Computed values

Within BEEF-vdW on rescaled rev-vdW-DF2 geometries, a layer of atomic H on the Al/Ir-terminated IrAl(110) surface (9.8 H atoms per nm²) (remark: the same calculation in rev-vdW-DF2 missed its lab check on pure metals) is found to have a mean adsorption energy per H atom (H taken from gaseous ½ H2, negative if exothermic) of -0.41 eV.
a layer of atomic H on the Cu(111) surface (15.8 H atoms/nm²) was studied in BEEF-vdW on rescaled rev-vdW-DF2 geometries (remark: the same calculation in rev-vdW-DF2 missed its lab check on pure metals), where its mean adsorption energy per H atom (H taken from gaseous ½ H2, negative if exothermic) equals 0.06 eV.
a layer of atomic H on the Al/Sc-terminated Al3Sc(111) surface (10.3 H atoms per nm²) was studied in r²SCAN+rVV10 on rescaled rev-vdW-DF2 geometries (remark: the same calculation in rev-vdW-DF2 missed its lab check on pure metals), where its mean adsorption energy per H atom (H taken from gaseous ½ H2, negative if exothermic) equals -0.34 eV.